Simulation summary

r2SCAN run on tetragonal Sc2Bi (space group No. 129) finished: B_0 = 68 GPa
r2SCAN run on rhombohedral Y2ZrCo9 (space group No. 166) finished: local magnetic moment on Y = -0.29 μ_B, local magnetic moment on Zr = -0.49 μ_B
r2SCAN+U run on rhombohedral RbNa2NpI6 (space group No. 146) finished: net magnetization = 0.40 Bohr magnetons per atom
r2SCAN run on orthorhombic LaYNi2Si4 (space group No. 38) finished: Bader partial charge averaged over La sites = 1.45 e, Bader partial charge averaged over Y sites = 1.71 e, Bader partial charge averaged over Ni sites = -0.86 e, Bader partial charge averaged over Si sites = -0.36 e